We ran r2SCAN+U on Tl3CeF6 [P21/c] and found that its d_NN(Ce–F) is 2.30 angstrom and its d_NN(Tl–F) is 2.63 angstrom.

When CuFe2I6Br2 [P-1] is calculated with r2SCAN+U+rVV10, the d_NN(Fe–Br) is 2.29 angstrom, the d_NN(Fe–I) is 2.53 angstrom and the d_NN(Cu–I) is 2.66 angstrom.

We ran DFT-r2SCAN on RbLiNbF6 [P-31c] and found that its d_NN(Nb–F) is 1.99 angstrom, its d_NN(Li–F) is 2.02 angstrom and its d_NN(Rb–F) is 2.81 angstrom.

When Ba2AuIn [P21/m] is calculated with DFT-r2SCAN, the d_NN(Au–In) is 2.85 angstrom and the d_NN(Ba–Au) is 3.36 angstrom.

We ran DFT-r2SCAN on Sr2ZrPt4Ga3 [P-4m2] and found that its d_NN(Pt–Ga) is 2.54 angstrom, its d_NN(Zr–Pt) is 2.69 angstrom and its d_NN(Sr–Ga) is 3.28 angstrom.

We ran r2SCAN+rVV10 on C5H5CdIN6O [P21/c] and found that its d_NN(O–H) is 0.97 angstrom, its d_NN(C–H) is 1.08 angstrom, its shortest N–N distance is 1.31 angstrom, its d_NN(C–N) is 1.33 angstrom, its d_NN(Cd–N) is 2.30 angstrom and its d_NN(H–I) is 2.59 angstrom.

When Na2Li3CoO4 [Pnnm] is calculated with r2SCAN+U, the d_NN(Co–O) is 1.83 angstrom, the d_NN(Li–O) is 1.88 angstrom and the d_NN(Na–O) is 2.40 angstrom.

We ran r2SCAN+rVV10 on C3H5KN2O5 [Pnnm] and found that its d_NN(O–H) is 0.97 angstrom, its d_NN(N–H) is 1.01 angstrom, its d_NN(C–O) is 1.23 angstrom and its d_NN(K–O) is 2.67 angstrom.

When CaZnP14 [Pnma] is calculated with DFT-r2SCAN, the shortest P–P distance is 2.19 angstrom, the d_NN(Zn–P) is 2.39 angstrom and the d_NN(Ca–P) is 2.87 angstrom.

We ran DFT-r2SCAN on LaCo3Ga2 [P6/mmm] and found that its d_NN(Co–Ga) is 2.45 angstrom and its d_NN(La–Ga) is 3.11 angstrom.

We ran r2SCAN+rVV10 on SrZn2Bi2 [I4/mmm] and found that its shortest Zn–Zn distance is 2.37 angstrom, its d_NN(Zn–Bi) is 2.91 angstrom and its d_NN(Sr–Bi) is 3.67 angstrom.

We ran r2SCAN+rVV10 on Cs3Bi3NpSe8 [R-3m] and found that its d_NN(Np–Se) is 2.85 angstrom, its d_NN(Bi–Se) is 2.95 angstrom and its d_NN(Cs–Se) is 3.57 angstrom.

We ran r2SCAN+U on Na3NiSc2O6 [C2/m] and found that its d_NN(Ni–O) is 1.93 angstrom, its d_NN(Sc–O) is 2.09 angstrom and its d_NN(Na–O) is 2.34 angstrom.

We ran r2SCAN+rVV10 on Ac4Ir2Se [R-3m] and found that its d_NN(Ac–Ir) is 2.93 angstrom and its d_NN(Ac–Se) is 3.27 angstrom.

When BaAg3Ga2 [P6/mmm] is calculated with DFT-r2SCAN, the d_NN(Ag–Ga) is 2.75 angstrom and the d_NN(Ba–Ga) is 3.45 angstrom.

When CsTmO2 [R-3m] is calculated with DFT-r2SCAN, the d_NN(Tm–O) is 2.29 angstrom and the d_NN(Cs–O) is 3.06 angstrom.

We ran DFT-r2SCAN on Mg14SiBi [P-6m2] and found that its d_NN(Mg–Si) is 3.06 angstrom, its shortest Mg–Mg distance is 3.07 angstrom and its d_NN(Mg–Bi) is 3.15 angstrom.

We ran r2SCAN+rVV10 on K3PtP2 [C2/c] and found that its shortest P–P distance is 2.19 angstrom, its d_NN(Pt–P) is 2.26 angstrom and its d_NN(K–P) is 3.18 angstrom.

When K2Ba(SO4)2 [R-3m] is calculated with DFT-r2SCAN, the d_NN(S–O) is 1.48 angstrom, the d_NN(Ba–O) is 2.75 angstrom and the d_NN(K–O) is 2.87 angstrom.

When Mg4AgIn5 [P4/mmm] is calculated with DFT-r2SCAN, the d_NN(Ag–In) is 3.03 angstrom and the d_NN(Mg–In) is 3.16 angstrom.

We ran DFT-r2SCAN on Y5Sc4 [I4/mmm] and found that its shortest Sc–Sc distance is 3.19 angstrom and its shortest Y–Y distance is 3.40 angstrom.

When ordered Rb0.5Na0.5LaBr4 [P2/m] is calculated with r2SCAN+rVV10, the d_NN(La–Br) is 2.87 angstrom, the d_NN(Na–Br) is 2.91 angstrom and the d_NN(Rb–Br) is 3.29 angstrom.

When Ni12Al4C [P4/mmm] is calculated with DFT-r2SCAN, the d_NN(Ni–C) is 1.82 angstrom, the d_NN(Ni–Al) is 2.45 angstrom and the shortest Ni–Ni distance is 2.47 angstrom.

We ran DFT-r2SCAN on Ti4Ta2Ga3C3 [C2/c] and found that its d_NN(Ti–C) is 2.11 angstrom, its d_NN(Ta–C) is 2.13 angstrom and its d_NN(Ti–Ga) is 2.79 angstrom.

We ran DFT-r2SCAN on La4Ni3Pd [Pmm2] and found that its shortest Ni–Ni distance is 2.73 angstrom, its d_NN(Ni–Pd) is 2.86 angstrom, its d_NN(La–Ni) is 2.90 angstrom and its d_NN(La–Pd) is 3.03 angstrom.

When Fe3NiPd12 [P4/mmm] is calculated with DFT-r2SCAN, the d_NN(Fe–Pd) is 2.69 angstrom, the shortest Pd–Pd distance is 2.72 angstrom and the d_NN(Ni–Pd) is 2.73 angstrom.

When NbVNi [Amm2] is calculated with DFT-r2SCAN, the d_NN(V–Ni) is 2.37 angstrom, the shortest V–V distance is 2.37 angstrom, the shortest Ni–Ni distance is 2.39 angstrom and the d_NN(Nb–Ni) is 2.74 angstrom.

When CaFeCoB2 [I-4m2] is calculated with DFT-r2SCAN, the d_NN(Co–B) is 1.95 angstrom, the d_NN(Fe–B) is 1.95 angstrom and the d_NN(Ca–Fe) is 3.04 angstrom.

When Zn2CrV3O8 [R-3] is calculated with r2SCAN+U, the d_NN(Zn–O) is 1.96 angstrom, the d_NN(Cr–O) is 2.00 angstrom and the d_NN(V–O) is 2.00 angstrom.

We ran DFT-r2SCAN on Nb4WRh [P2/m] and found that its d_NN(Nb–W) is 2.76 angstrom, its shortest Nb–Nb distance is 2.78 angstrom and its d_NN(Nb–Rh) is 2.78 angstrom.

We ran DFT-r2SCAN on Y2PtSe [R-3m] and found that its d_NN(Y–Pt) is 2.83 angstrom and its d_NN(Y–Se) is 2.99 angstrom.

When SrPbBi2TiNb2O12 [I4mm] is calculated with DFT-r2SCAN, the d_NN(Nb–O) is 1.86 angstrom, the d_NN(Ti–O) is 1.94 angstrom, the d_NN(Bi–O) is 2.30 angstrom, the d_NN(Sr–O) is 2.73 angstrom and the d_NN(Pb–O) is 2.75 angstrom.